First-principles data

With r2SCAN meta-GGA, we obtain for a neutral lithium-site vacancy (VLi) (site 2 of 2) in triclinic Li$_{2}$CuMoWO$_{8}$ (P1, no. 1) (26-atom simulation cell) a net spin moment of the cell of 3 μB and a largest spin moment on one atom of 0.925 μB.

With r2SCAN meta-GGA, we obtain for a neutral aluminum-on-antimony antisite (AlSb) in tetragonal Al$_{3}$As$_{2}$Sb (I$\bar{4}$m2, no. 119) (30-atom simulation cell) a net spin moment of the cell of 1.998 μB and a largest spin moment on one atom of 0.163 μB.

Calculations on a neutral phosphorus-site vacancy (VP) (site 2 of 2) in orthorhombic Al$_{5}$P$_{2}$As$_{2}$Sb (Imm2, no. 44) (30-atom simulation cell) with GGA-PBEsol (remark: doubtful) yield a net spin moment of the cell of 0.246 μB and a largest spin moment on one atom of 0.019 μB.

Calculations on substitutional cobalt on the lithium site (CoLi) in rhombohedral NaLiTaNbO$_{6}$ (R3, no. 146) (1 in every 4 substituted) with GGA-PBE yield a net spin moment of the cell of 2 μB and a largest spin moment on one atom of 1.984 μB.